{"compound": "AuCoGe2", "space_group": "Pmn2_1", "system": "(100) surface, 5.5 Å film", "method": "GGA-PBE", "surface energy [J/m2]": 0.94}
{"compound": "BiLiO3", "space_group": "R-3c", "system": "(11-20) surface, 8.2 Å film", "method": "GGA-PBE", "surface energy [J/m2]": 1.01}